Q: What does PBEsol give for the neutral Se vacancy (site 2 of 2) in PS$_3$Se$_4$Y$_8$ (space group R$\bar{3}$m, rhombohedral) (supercell size: 32 atoms, reference: pure elements)?
A: The E$_f$ is 3.9 eV.

Q: What does LDA give for a neutral Rb vacancy (next to 4 As, 2 Cs, 4 Cu and 5 Rb) in CsRb3Cu2As2 (space group Pm) (32-atom cell, from the pure elements) (remark: doubtful: it includes the strain energy of another functional's geometry)?
A: The E$_f$ is 1.2 eV.

Task: estimate the PET-MAD-S 1.6 (machine-learned potential) result for a neutral Ta vacancy (6-fold site) in Ta2WCN2 (space group P1) (36-atom cell, from the pure elements).
Answer: E$_f$ 3.4 eV

Task: estimate the PBEsol result for the neutral Mg vacancy in Al$_2$Au$_4$CuMg (space group R$\bar{3}$m, rhombohedral) (supercell size: 32 atoms, reference: pure elements).
Answer: E$_f$ 1.1 eV

Task: estimate the rVV10 result for a neutral Sn-on-Cd antisite in CdSn3O4 (space group P21/m) (32-atom cell, from the pure elements).
Answer: E$_f$ -1.3 eV

Q: What does r²SCAN give for a neutral Nb-on-Rh antisite defect in Al$_3$Nb$_2$Rh (space group P6$_3$/mmc, hexagonal) (supercell size: 36 atoms, reference: pure elements)?
A: The E$_f$ is 2.9 eV.

Task: estimate the r²SCAN result for the neutral C interstitial in MgPt$_2$Ti$_2$ (space group P4/mbm, tetragonal) (supercell size: 30 atoms, reference: pure elements).
Answer: E$_f$ 0.1 eV

Task: estimate the HSE06 result for the neutral N interstitial in Ag$_2$CaGa$_2$ (space group P4/nmm, tetragonal) (supercell size: 30 atoms, reference: pure elements) (remark: doubtful: it includes the strain energy of another functional's geometry).
Answer: E$_f$ 0.7 eV

Q: What does r²SCAN+rVV10 give for a neutral O interstitial in HgZn2SSe2 (space group Pm) (24-atom cell, from the pure elements)?
A: The E$_f$ is -0.1 eV.

Task: estimate the HSE06 result for a neutral W-on-Hf antisite defect in C$_2$HfW$_2$ (space group R$\bar{3}$m, rhombohedral) (supercell size: 35 atoms, reference: pure elements) (remark: doubtful: it includes the strain energy of another functional's geometry).
Answer: E$_f$ 2.8 eV

Q: What does MACE-MPA-0+D3(BJ) (machine-learned potential) give for the neutral P vacancy (site 2 of 3) in In$_7$NP$_6$ (space group Imm2, orthorhombic) (supercell size: 28 atoms, reference: pure elements)?
A: The E$_f$ is 1.8 eV.

Q: What does PET-OMat-S (machine-learned potential) give for a neutral Sn-on-Pd antisite defect (11-fold site) in Pd$_5$SeSn (space group P4/mmm, tetragonal) (supercell size: 28 atoms, reference: pure elements)?
A: The E$_f$ is 0.9 eV.